reaction TaH(NH2)Cp2* → TaHCp2* + NH2* on N-terminated ε-TaN(10-11)
functional: optB88-vdW//rev-vdW-DF2
remark: the same calculation in rev-vdW-DF2 missed its lab check; an adsorbate's ring lies on the surface, and has nearly left its metal
energy barrier for the surface reaction from the adsorbed initial state: 0.91 eV

gas-phase dissociative ionization e⁻ + AlMe2(OSiMe3) → AlMe(OSiMe3)⁺ (rearranged) + CH3 + 2 e⁻
functional: CCSD(T)//ωB97X-D3(BJ)
remark: not checked against measurements
thermochemical threshold at 0 K: 9.79 eV

shorted FeCAP made of (001)-oriented Pca21 Hf0.5Zr0.5O2 and (111)-oriented, tantalum-terminated TaN electrodes, 8 cation planes thick, ordered alloy, rock-salt TaN strained to fit the film, abrupt single-domain model, polarization counted from cubic fluorite, with 1/2 O removed and 1/2 F added for each outermost cation at its top interface, polarized toward the top interface
functional: RPBE on r2SCAN+rVV10 geometries
remark: not checked against measurements; an electrode reconstructed
out-of-plane electric field in the film (negative when opposite to the polarization): 3.8 MV/cm

amorphous InGaO_x (In/Ga = 2/1), O atom (bonded to 2 In and 1 Ga; 1.89 Å from the defect) at interstitial H (charge +1; as a hydroxyl; nearest metals In at 2.5 Å, In at 2.7 Å, In at 2.7 Å, In at 2.8 Å and In at 2.9 Å)
functional: HSE06 on r2SCAN geometries
remark: such values missed their lab check; a learned potential made the glass
¹⁷O quadrupole coupling constant (C_Q): 4.58 MHz

monoclinic ZrO2 [No. 14], pair made of an O monovacancy and a La atom occupying a Zr lattice site, -2 charge state, spin-1/2, at the O site with 3 Zr neighbors at an average distance of 2.09 Å, near-C1 symmetry
functional: r2SCAN on HSE06 geometries
summed spin population Σρ(La): 0.02 electrons
summed spin population Σρ(O): 0.30 electrons
summed spin population Σρ(Zr): 0.68 electrons

hydroxylated monoclinic HfO2(-111) surface (2.3 terminal OH/nm², 2.3 bridging OH/nm²), C atom (bonded to 3 H and C; one of 6 alike) of intact adsorbed W(NtBu)2(NMe2)2, areal coverage of 0.57 per square nanometer
functional: r2SCAN on r2SCAN+rVV10 geometries
remark: at best metastable, as a reacted form is lower
Bader charge on C in the ground state: 0.01 e
Bader charge of C with the core hole (hole charge included): -1.09 e
Bader electron gain ΔN of the adsorbate in response to core ionization (overestimates the transferred charge): 0.12
spread of initial-state C 1s binding-energy shifts over like sites (maximum minus minimum): 0.28 eV

amorphous InZnO_x (In/Zn = 2/1), O atom (bonded to 4 In at 2.02 to 2.25 Å), melt-quench model no. 8, without defects
functional: LAK on r2SCAN geometries
remark: such values missed their lab check; a learned potential made the glass
¹⁷O quadrupole coupling constant (C_Q): -0.96 MHz

Zr(cyclo[C(CH2)CHCHCHCH]) adsorbed on Al-terminated D023-ZrAl3(110)
functional: rev-vdW-DF2
minimum bond length from adsorbed-species zirconium to surface aluminum: 2.77 Å
minimum bond length from adsorbed-species carbon to surface aluminum: 2.40 Å
longest zirconium-carbon bond length in the adsorbate: 2.62 Å
longest intra-adsorbate C-C bond length: 1.45 Å

aqueous conversion of [Sr(C3H3O4)(H2O)6]⁺ (dodecahedral, singlet, ligand bound by 2 carboxyl O, protonated at carboxyl O) to [Sr(C3H3O4)(H2O)7]⁺ (square antiprismatic, singlet, ligand bound by 1 carboxyl O, protonated at carboxyl O), balanced by liquid water; ligand, in any protonation state: malonate
functional: LC-ωPBE-D3(BJ)/SMD//B3LYP-D4 with no outer waters
remark: not checked against measurements
ΔG° at 25 °C: 5.7 kJ mol⁻¹

(101)-oriented α-cristobalite SiO2 with a single-silanol surface concentration of 4.9 × 10¹⁴ cm⁻², surface O atom (bonded to Si, and to Ge of the adsorbate; 0.3 Å below the adsorbate-free surface's top heavy atom) beside the adsorbed product of the step O-GeCl3* + Sb(SiMe3)3 → O-GeCl2(Sb(SiMe3)2)* + SiMe3Cl (earlier: GeCl4 binds at O-H and loses Cl as HCl), areal coverage of 0.61 per square nanometer
functional: r2SCAN on r2SCAN+rVV10 geometries
remark: the product may have lower forms; less sure, as electrons probably drifted into a level that the hole pulls down
Bader charge of O with the core hole (hole charge included): -0.85 e

reaction SiH3CH3* → CH3* + SiH3* on Ru/Si-terminated CsCl-type RuSi(110) precovered with 7.2 Cl per nm², simulation cell of 0.97 nm² in the surface plane
functional: RPBE//rev-vdW-DF2
remark: the surface itself rearranges; the layer rearranges into a higher form than its reference, and a lower one may exist; the barrier may be too high, as the path starts above the reactants' lowest state
reverse barrier height, E_b,rev, from products at infinite separation on the surface: 1.13 eV

isolated Ti adatom on single-layer hexagonal BN
functional: r2SCAN+rVV10
shortest distance to an N atom at the transition state of the lowest-barrier hop: 2.41 Å
adatom height at the transition state of the easiest hop, relative to the clean surface's outermost atom: 2.37 Å
Bader charge at the transition state for the most favourable hop: 0.31 e
magnitude of the Hirshfeld atomic spin population N↑ − N↓ of the adatom at the easiest hop's saddle point: 3.40 μB